Simulation summary

r2SCAN+U run on Sr3BiMnO6 [P21/c] finished: unsigned on-site spin magnetic moment (Mn, w/ SOC) = 3.13 Bohr magnetons